DFT results

compound; symmetry; system; theory; remark; result
α-alumina; R-3c, rhombohedral; complex of Si on the Al site and Si on the Al site, charge state -1, total spin 1/2, approximate point group C3; PBEsol on HSE06 geometries; this charge is never the stable one; "summed spin population Σρ(Al) 0.07 electrons; summed spin population Σρ(O) 0.44 electrons; summed spin population Σρ(Si) 0.49 electrons"
2H-aluminum nitride; -; Ta on the Al site, charge state 0, S = 1, approximately C_3v symmetry; r²SCAN on HSE06 geometries; -; "summed spin population Σρ(Al) 0.26 electrons; summed spin population Σρ(N) 0.47 electrons; summed spin population Σρ(Ta) 1.27 electrons"